Simulation summary

Ta2Au (#129) | GGA-PBEsol | electronic density of states near the Fermi level (within about 0.2 eV) 0.696 states/eV per atom
zircon-type LuVO4 (#141) | r²SCAN | enthalpy of formation -3.25 eV atom⁻¹